Calculated properties

crystal & symmetry & case & theory & result \\
\hline
La8P3NS3 & R-3m & -2% biaxial strain in the (10-10) plane & DFT-PBEsol & average volume per atom 25.8 Å³/atom \\
La4PtO8 & Cmmm & on the lattice of La4NiO8 & PBE0 & calculated band-gap energy 3.70 eV \\